DFT results

Formula, Theory, a-axis lattice constant [Å], b [Å], Unit-cell edge length c [Å], D_calc [g cm⁻³], Mean nearest-neighbour distance [Å], β angle of the conventional unit cell [deg]
double perovskite TaLa₂NaO₆, r²SCAN, 5.691, 5.971, 9.878, 6.920, 2.102, 124.3